Simulation summary

With HSE06 at r2SCAN's lattice, we obtain for the Mg_Ga-B_Ga complex in wurtzite GaN (space group P63mc) (charge 0, C1 symmetry) an average B–N bond length over 2 bonds to the defect B of 1.508 Å.